A neutral vacant chlorine site (Va_Cl) (site 1 of 3) in TaCl4 in No. 12 (cell size N_atoms = 40) was studied in rVV10, where its cell spin magnetic moment equals 1 Bohr magnetons and its maximum atom-resolved spin moment equals 0.183 Bohr magnetons. Within GGA-PBEsol, substitutional lead on the magnesium site (Pb_Mg) in Mg2Fe3Sn in No. 166 (substitution level 1/8) (remark: doubtful) is found to have a cell spin magnetic moment of 23.96 Bohr magnetons. A neutral vacant cesium site (Va_Cs) in CsRbHgSn in No. 38 (cell size N_atoms = 32) was studied in GGA-PBEsol (remark: doubtful: the moment doesn't fit the electron count, so bands are partly filled on this k-mesh), where its cell spin magnetic moment equals 0.742 Bohr magnetons and its maximum atom-resolved spin moment equals 0.046 Bohr magnetons. Within r2SCAN+rVV10, substitutional cadmium on the gallium site (Cd_Ga) (site 2 of 3) in InGa5PAs5 in No. 3 (substitution level 1/10) (remark: doubtful) is found to have a cell spin magnetic moment of 0.330 Bohr magnetons and a maximum atom-resolved spin moment of 0.045 Bohr magnetons. Ca substituting for Ba (site 2 of 2) in Ba3ZrFe2O9 in P-3m1 (1 in 9) was studied in r²SCAN, where its cell spin magnetic moment equals 24 Bohr magnetons. Substitutional germanium on the phosphorus site (Ge_P) in BaThP2O8 in No. 15 (substitution level 1/8) was studied in r2SCAN+D3(BJ)-ATM, where its cell spin magnetic moment equals 1 Bohr magnetons and its maximum atom-resolved spin moment equals 0.595 Bohr magnetons. Within LDA, a neutral vacant magnesium site (Va_Mg) (site 2 of 3) in Mg3Cd2HgS6 in No. 8 (cell size N_atoms = 36) is found to have a cell spin magnetic moment of 0.000 Bohr magnetons and a maximum atom-resolved spin moment of 0.000 Bohr magnetons. Within rVV10, substitutional chlorine on the sulfur site (Cl_S) (site 3 of 4) in HfZrS2Se2 in No. 156 (substitution level 1/12) (remark: doubtful: the moment doesn't fit the electron count, so bands are partly filled on this k-mesh) is found to have a cell spin magnetic moment of 0.595 Bohr magnetons and a maximum atom-resolved spin moment of 0.102 Bohr magnetons. Within GGA-PBEsol, S substituting for F (site 3 of 3) in BaSn2F5I in Pmma (1 in 20) (remark: doubtful: the moment doesn't fit the electron count, so bands are partly filled on this k-mesh) is found to have a cell spin magnetic moment of 0.666 Bohr magnetons and a maximum atom-resolved spin moment of 0.095 Bohr magnetons. Substitutional chromium on the indium site (Cr_In) in chalcopyrite AgInS2 in No. 122 (substitution level 1/10) was studied in GGA-PBEsol, where its cell spin magnetic moment equals 2.926 Bohr magnetons and its maximum atom-resolved spin moment equals 2.517 Bohr magnetons. Se substituting for O (site 4 of 4) in UCu2P2O10 in C2/m (1 in 20) was studied in vdW-DF2, where its cell spin magnetic moment equals 0.001 Bohr magnetons and its maximum atom-resolved spin moment equals 0.603 Bohr magnetons. Within LDA, Cl substituting for Se (3-fold site) in As2SSe2 in C2/m (1 in 12) (remark: doubtful: the moment doesn't fit the electron count, so bands are partly filled on this k-mesh) is found to have a cell spin magnetic moment of 0.610 Bohr magnetons and a maximum atom-resolved spin moment of 0.065 Bohr magnetons. Substitutional tin on the antimony site (Sn_Sb) (site 1 of 4) in Al7P2AsSb4 in No. 160 (substitution level 1/16) was studied in N12 (remark: doubtful: the moment doesn't fit the electron count, so bands are partly filled on this k-mesh), where its cell spin magnetic moment equals 0.556 Bohr magnetons and its maximum atom-resolved spin moment equals 0.098 Bohr magnetons. Substitutional iron on the platinum site (Fe_Pt) (next to 3 S and 3 Se) in a sheet of VPt3S4Se4 (substitution level 1/9) was studied in GGA-PBEsol (remark: doubtful: the cell isn't fully relaxed), where its cell spin magnetic moment equals 2.603 Bohr magnetons and its maximum atom-resolved spin moment equals 0.977 Bohr magnetons. W substituting for Mo in CsVMo2O8 in P-3 (1 in 6) was studied in GGA-PBEsol, where its cell spin magnetic moment equals 6 Bohr magnetons and its maximum atom-resolved spin moment equals 1.334 Bohr magnetons. Within BLYP, a neutral vacant germanium site (Va_Ge) in TiGeO4 in No. 109 (cell size N_atoms = 48) (remark: doubtful: the moment doesn't fit the electron count, so bands are partly filled on this k-mesh) is found to have a cell spin magnetic moment of 2.866 Bohr magnetons and a maximum atom-resolved spin moment of 0.632 Bohr magnetons. Within GGA-PBEsol, substitutional phosphorus on the oxygen site (P_O) (4-fold site) in SrPuO4 in No. 166 (substitution level 1/16) is found to have a cell spin magnetic moment of 7 Bohr magnetons and a maximum atom-resolved spin moment of 2.131 Bohr magnetons. Substitutional antimony on the tellurium site (Sb_Te) in SrCuTeF in No. 129 (substitution level 1/8) was studied in TM (remark: doubtful), where its cell spin magnetic moment equals 0.334 Bohr magnetons and its maximum atom-resolved spin moment equals 0.044 Bohr magnetons. A neutral Cu vacancy in LiCuAl2Se4 in I-42m (32-atom cell) was studied in GGA-PBEsol (remark: doubtful), where its cell spin magnetic moment equals 0.036 Bohr magnetons and its maximum atom-resolved spin moment equals 0.019 Bohr magnetons. A neutral vacant manganese site (Va_Mn) in α-PbO2-type MnF2 (cell size N_atoms = 24) was studied in LDA, where its cell spin magnetic moment equals 3 Bohr magnetons and its maximum atom-resolved spin moment equals 4.801 Bohr magnetons. Within GGA-PBEsol, substitutional titanium on the manganese site (Ti_Mn) in ZrMnIr in No. 12 (substitution level 1/12) (remark: doubtful) is found to have a cell spin magnetic moment of 1.589 Bohr magnetons. Substitutional indium on the zinc site (In_Zn) in ZnN6 in No. 1 (substitution level 1/4) was studied in vdW-DF-cx, where its cell spin magnetic moment equals 0.999 Bohr magnetons and its maximum atom-resolved spin moment equals 0.337 Bohr magnetons. Within r²SCAN, Pb substituting for In in a sheet of InGaSeTe (1 in 9) (remark: doubtful) is found to have a cell spin magnetic moment of 0.500 Bohr magnetons and a maximum atom-resolved spin moment of 0.105 Bohr magnetons. A neutral vacant iron site (Va_Fe) in langasite-type Ba3Fe3Si2TaO14 (cell size N_atoms = 46) was studied in N12 (remark: not the ground state), where its cell spin magnetic moment equals 22 Bohr magnetons and its maximum atom-resolved spin moment equals 3.819 Bohr magnetons.